DFT (PBEsol) gives In_{Pt}^0 (next to 4 In and 8 Pt) in tetragonal WPt6In [P4/mmm, #123] (32-atom cell, from the pure elements) a formation energy of 0.93 eV.
r2SCAN meta-GGA predicts that Zn_{Ni}^0 (site 1 of 2) in hexagonal Ni6ZnSn [P-6m2, #187] (24-atom cell, from the pure elements) has a formation energy of -0.22 eV.
r²SCAN-L predicts that H_{i}^0 in tetragonal V6MnCo [P4/mmm, #123] (32-atom cell, from the pure elements) (remark: doubtful: it includes the strain energy of another functional's geometry) has a formation energy of 0.15 eV.
DFT (PBEsol) gives a neutral Al-on-P antisite (next to 4 Al) in In2Al3P2As3 [Cm] (30-atom cell, from the pure elements) a formation energy of 3.67 eV.
HSE06 hybrid DFT predicts that a neutral O vacancy (next to 2 Ca and 4 Sr) in Sr3CaO4 [Pm-3m] (32-atom cell, from the pure elements) has a formation energy of 6.43 eV.
r2SCAN meta-GGA predicts that C_{i}^0 in hexagonal ordered Hf0.5Ti1.5C [P6_3/mmc, #194] (48-atom cell, from the pure elements) (remark: doubtful: the cells may differ in a second way, such as a distortion that only some of them made, so their differences needn't come from the stated change) has a formation energy of -2.32 eV.
r²SCAN+rVV10 gives Vac_{O}^0 (1-fold site) in trigonal SrFeCr2O8 [P-3m1, #164] (36-atom cell, from the pure elements) (remark: doubtful: it includes the strain energy of another functional's geometry) a formation energy of 3.50 eV.
r2SCAN meta-GGA predicts that Vac_{Na}^0 in cubic NaCaIrH6 [F-43m, #216] (72-atom cell, from the pure elements) has a formation energy of 4.49 eV.
MACE-MPA-0 (machine-learned potential) gives Cd_{Pb}^0 in monoclinic PbCdOCl2 [P2_1/c, #14] (40-atom cell, from the pure elements) a formation energy of 1.20 eV.
SevenNet-l3i5 (machine-learned potential) gives Ca_{Mg}^0 in hexagonal Ca2Mg6Y [P6/mmm, #191] (27-atom cell, from the pure elements) a formation energy of 0.46 eV.
MACE-MPA-0 (machine-learned potential) gives a neutral Sc vacancy in K2Sc2Bi2Se [I4/mmm] (35-atom cell, from the pure elements) (remark: doubtful: the cell, or its vacuum, may be too small for this result) a formation energy of 1.22 eV.
HSE06 hybrid DFT gives a neutral Cu vacancy in HfCu2Al [P63/mmc] (32-atom cell, from the pure elements) (remark: doubtful: it includes the strain energy of another functional's geometry) a formation energy of 1.33 eV.
DFT (PBEsol) predicts that Y_{i}^0 in tetragonal YHfNi [P4/nmm, #129] (24-atom cell, from the pure elements) has a formation energy of 2.15 eV.
mBEEF predicts that Vac_{Ni}^0 (10-fold site) in triclinic Ni3Si4 [P-1, #2] (35-atom cell, Ni-rich) (remark: doubtful: it includes the strain energy of another functional's geometry) has a formation energy of 1.93 eV.
DFT (PBEsol) predicts that a neutral Ti vacancy (site 2 of 2) in TiMoSiC3 [P3m1] (48-atom cell, from the pure elements) has a formation energy of 5.45 eV.
vdW-DF-C09 gives a neutral O interstitial in CrMn2C [Cmcm] (24-atom cell, from the pure elements) (remark: doubtful: it includes the strain energy of another functional's geometry) a formation energy of -0.37 eV.